At the r2SCAN+rVV10 level, a zero-bias MIM junction of FE Hf0.5Zr0.5O2(001) (Pca2_1) with Mo(110) on both sides (10 cation planes thick, ordered alloy, bcc Mo strained to fit the film, abrupt single-domain model, polarization counted from cubic fluorite, at the interface that the polarization points away from) (remark: not checked against measurements) shows an interfacial O–Mo contact density (O in the film, Mo in the electrode) of 18.9 per nm², a shortest O(film)–Mo(electrode) distance of 2.07 Å, an average O(film)–Mo(electrode) contact distance of 2.18 Å, an interfacial Hf–Mo contact density (Hf in the film, Mo in the electrode) of 12.6 per nm², a shortest Hf(film)–Mo(electrode) distance of 2.93 Å and an average Hf(film)–Mo(electrode) contact distance of 3.41 Å.
According to r2SCAN+rVV10, a zero-bias MIM junction of FE HfO2(001) (Pca2_1) with Mo(110) on both sides (8 cation planes thick, bcc Mo strained to fit the film, abrupt single-domain model, polarization counted from cubic fluorite, at the interface that the polarization points toward) (remark: not checked against measurements) has an interfacial O–Mo contact density (O in the film, Mo in the electrode) of 8.9 per nm², a shortest O(film)–Mo(electrode) distance of 2.06 Å, an average O(film)–Mo(electrode) contact distance of 2.14 Å, an interfacial Hf–Mo contact density (Hf in the film, Mo in the electrode) of 28.0 per nm², a shortest Hf(film)–Mo(electrode) distance of 2.82 Å and an average Hf(film)–Mo(electrode) contact distance of 3.23 Å.
According to r2SCAN+rVV10, a polar Pca2_1 HfO2(111) slab between the Mo faces of two MoN(0001) electrodes shorted together (6 cation planes thick, NiAs-type MoN strained to fit the film, abrupt single-domain model, polarization counted from cubic fluorite, at the interface that the polarization points toward) (remark: not checked against measurements; the electrode is strained by up to 5.9%) has an interfacial O–Mo contact density (O in the film, Mo in the electrode) of 15.6 per nm², a shortest O(film)–Mo(electrode) distance of 2.16 Å, an average O(film)–Mo(electrode) contact distance of 2.28 Å, an interfacial Hf–Mo contact density (Hf in the film, Mo in the electrode) of 35.7 per nm², a shortest Hf(film)–Mo(electrode) distance of 2.83 Å and an average Hf(film)–Mo(electrode) contact distance of 3.39 Å.
At the r2SCAN+rVV10 level, a shorted SrMoO3(001)/PbZr0.5Ti0.5O3(001)/SrMoO3(001) MFM stack (tetragonal P4mm ferroelectric, MoO2 electrode termination) (17 cation planes thick, ending in PbO, ordered alloy, cubic perovskite SrMoO3 strained to fit the film, abrupt single-domain model, at the interface that the polarization points toward) (remark: not checked against measurements) shows an interfacial O–Mo contact density (O in the film, Mo in the electrode) of 6.3 per nm², a shortest O(film)–Mo(electrode) distance of 2.09 Å, an average O(film)–Mo(electrode) contact distance of 2.12 Å, an interfacial Pb–Mo contact density (Pb in the film, Mo in the electrode) of 25.2 per nm², a shortest Pb(film)–Mo(electrode) distance of 3.32 Å and an average Pb(film)–Mo(electrode) contact distance of 3.33 Å.